Simulation summary

clean a-InGaZnO<sub>4</sub> slab, surface Zn atom (bonded to 3 O, and to Cl of the adsorbate; 1.7 Å below the adsorbate-free surface's top heavy atom) beside reacted BCl3 (split into BCl2 (on O and Zn) and Cl (on Ga)), coverage = 0.86/nm2 | PBEsol ΔSCF on r2SCAN+rVV10 geometries (remark: its lab check passed, but had no case like this; one small patch, and a learned potential made the glass; other products may be lower) | core-level Zn 2p3/2 binding-energy shift (relative to the substrate's own line) 0.51 eV